Calculated properties

ZrFe6Ge4 (R-3m)
functional: r2SCAN+SOC
Fe orbital moment for magnetization along the c axis: 0.063 Bohr magnetons
local orbital moment on Fe for spin quantisation along the a axis: 0.063 Bohr magnetons

Co3Pt (I4/mmm)
functional: r2SCAN+SOC
Pt orbital moment for magnetization along the c axis: 0.090 Bohr magnetons
local orbital moment on Pt for spin quantisation along the a axis: 0.096 Bohr magnetons

TlTi5Se8 (C2/m)
functional: r2SCAN+SOC
Tl orbital moment for magnetization along [1 0 0.64]: -0.006 Bohr magnetons
Tl orbital moment for magnetization along the b axis: -0.009 Bohr magnetons

CaFeCoGe2 (I-4m2)
functional: r2SCAN+SOC
Fe orbital moment for magnetization along the c axis: 0.051 Bohr magnetons
local orbital moment on Fe for spin quantisation along the a axis: 0.070 Bohr magnetons

Fe2Ni9Al (P4/mmm)
functional: r2SCAN+SOC
Fe orbital moment for magnetization along the c axis: 0.051 Bohr magnetons
local orbital moment on Fe for spin quantisation along the a axis: 0.049 Bohr magnetons

YCr2Si2C (P4/mmm)
functional: r2SCAN+SOC
Cr orbital moment for magnetization along the c axis: 0.008 Bohr magnetons
local orbital moment on Cr for spin quantisation along the a axis: 0.001 Bohr magnetons

HfVPd6 (P63/mmc)
functional: r2SCAN+SOC
V orbital moment for magnetization along the c axis: 0.006 Bohr magnetons
local orbital moment on V for spin quantisation along the a axis: -0.002 Bohr magnetons

Fr3PtO4 (I4/mmm)
functional: r2SCAN+SOC
Pt orbital moment for magnetization along the c axis: -0.003 Bohr magnetons
O orbital moment for magnetization along the c axis: 0.029 Bohr magnetons

Ba3RhO6 (C2/m)
functional: r2SCAN+SOC
Rh orbital moment for magnetization along [0.25 1 −0.41]: 0.009 Bohr magnetons
Rh orbital moment for magnetization along [−0.79 1 0.14]: 0.009 Bohr magnetons

Sr2CrSbO6 (C2/m)
functional: r2SCAN+SOC
Cr orbital moment for magnetization along [1 0.51 0.73]: -0.029 Bohr magnetons
Cr orbital moment for magnetization along [−0.32 1 −0.78]: -0.029 Bohr magnetons

ordered Hf0.5Ti2.5Mn2 (P4/mmm)
functional: r2SCAN+SOC
Hf orbital moment for magnetization along the c axis: -0.030 Bohr magnetons
local orbital moment on Hf for spin quantisation along the a axis: -0.017 Bohr magnetons

WFeB4 (P-6m2)
functional: r2SCAN+SOC
Fe orbital moment for magnetization along the c axis: -0.017 Bohr magnetons
local orbital moment on Fe for spin quantisation along the a axis: 0.036 Bohr magnetons

V2CrRh (P4/mmm)
functional: r2SCAN+SOC
Cr orbital moment for magnetization along the c axis: -0.003 Bohr magnetons

NiPd6Pt2 (C2/m)
functional: r2SCAN+SOC
Ni orbital moment for magnetization along [1 0 −0.87]: 0.047 Bohr magnetons
Pt orbital moment for magnetization along [1 0 −0.87]: 0.129 Bohr magnetons
Pt orbital moment for magnetization along the b axis: 0.128 Bohr magnetons

SrMn(PO4)2 (P-3)
functional: r2SCAN+SOC
Mn orbital moment for magnetization along the c axis: -0.016 Bohr magnetons
local orbital moment on Mn for spin quantisation along the a axis: -0.016 Bohr magnetons

Sc3Co2In (P4/mmm)
functional: r2SCAN+SOC
In orbital moment for magnetization along the c axis: -0.003 Bohr magnetons
local orbital moment on In for spin quantisation along the a axis: -0.002 Bohr magnetons

Mg2Co3Sn (P63/mmc)
functional: r2SCAN+SOC
Sn orbital moment for magnetization along the c axis: -0.006 Bohr magnetons
local orbital moment on Sn for spin quantisation along the a axis: 0.000 Bohr magnetons

V4MnFe3 (P4/mmm)
functional: r2SCAN+SOC
Mn orbital moment for magnetization along the c axis: 0.011 Bohr magnetons
local orbital moment on Mn for spin quantisation along the a axis: 0.011 Bohr magnetons

LaMnCoC2 (I-4m2)
functional: r2SCAN+SOC
Mn orbital moment for magnetization along the c axis: 0.004 Bohr magnetons
local orbital moment on Mn for spin quantisation along the a axis: 0.023 Bohr magnetons

La2Co3As4 (P-4m2)
functional: r2SCAN+SOC
La orbital moment for magnetization along the c axis: -0.003 Bohr magnetons
local orbital moment on La for spin quantisation along the a axis: -0.002 Bohr magnetons

CuCrO2 (C2/m)
functional: r2SCAN+SOC
Cr orbital moment for magnetization along [0.39 0 1]: -0.022 Bohr magnetons

Ti5FeSb3 (P63/mcm)
functional: r2SCAN+SOC
local orbital moment on Fe for spin quantisation along the a axis: 0.043 Bohr magnetons

V4Mn2Fe3 (P-3m1)
functional: r2SCAN+SOC
Mn orbital moment for magnetization along the c axis: 0.012 Bohr magnetons
local orbital moment on Mn for spin quantisation along the a axis: 0.013 Bohr magnetons

CrNi12Al3 (P4/mmm)
functional: r2SCAN+SOC
Cr orbital moment for magnetization along the c axis: 0.002 Bohr magnetons
orbital moment μL of Cr with magnetisation parallel to [110]: -0.003 Bohr magnetons

MnFeRuAs (F-43m)
functional: r2SCAN+SOC
orbital moment μL of Mn with magnetisation parallel to [1 −1 1]: 0.023 Bohr magnetons
orbital moment μL of Fe with magnetisation parallel to [1 −1 1]: 0.022 Bohr magnetons
orbital moment μL of As with magnetisation parallel to [1 −1 1]: -0.002 Bohr magnetons
orbital moment μL of Mn with magnetisation parallel to [110]: 0.023 Bohr magnetons
orbital moment μL of Fe with magnetisation parallel to [110]: 0.029 Bohr magnetons
orbital moment μL of As with magnetisation parallel to [110]: 0.001 Bohr magnetons

CoCuSb (P4/nmm)
functional: r2SCAN+SOC
Sb orbital moment for magnetization along the c axis: 0.001 Bohr magnetons
local orbital moment on Sb for spin quantisation along the a axis: 0.004 Bohr magnetons

Hf2FeNi9 (P4/mmm)
functional: r2SCAN+SOC
Fe orbital moment for magnetization along the c axis: 0.056 Bohr magnetons
local orbital moment on Fe for spin quantisation along the a axis: 0.056 Bohr magnetons

ZrMnCo2Ir2Al2 (P-4m2)
functional: r2SCAN+SOC
Mn orbital moment for magnetization along the c axis: 0.048 Bohr magnetons
Co orbital moment for magnetization along the c axis: 0.017 Bohr magnetons
Ir orbital moment for magnetization along the c axis: -0.018 Bohr magnetons
local orbital moment on Zr for spin quantisation along the a axis: -0.008 Bohr magnetons
local orbital moment on Mn for spin quantisation along the a axis: 0.050 Bohr magnetons

Ti2CoPd9 (P4/mmm)
functional: r2SCAN+SOC
Co orbital moment for magnetization along the c axis: 0.073 Bohr magnetons
Co orbital moment for magnetization along the b axis: 0.094 Bohr magnetons

GaVO3 (Cmcm)
functional: r2SCAN+SOC
V orbital moment for magnetization along [0.09 1 0.05]: -0.029 Bohr magnetons
V orbital moment for magnetization along [1 0 −0.14]: -0.026 Bohr magnetons

V3AsTe3 (P63/m)
functional: r2SCAN+SOC
V orbital moment for magnetization along the c axis: 0.007 Bohr magnetons
As orbital moment for magnetization along the c axis: 0.002 Bohr magnetons
local orbital moment on As for spin quantisation along the a axis: -0.001 Bohr magnetons

BaNiRh2 (R-3m)
functional: r2SCAN+SOC
Rh orbital moment for magnetization along the c axis: 0.030 Bohr magnetons
local orbital moment on Rh for spin quantisation along the a axis: 0.056 Bohr magnetons